- Nb2V2C3 in C2/m, monoclinic: r2SCAN meta-GGA density 6.73 g/cm³, energy above competing phases 6 meV/atom, cohesive energy 7.09 eV/atom, states at Fermi level 0.50 per eV per atom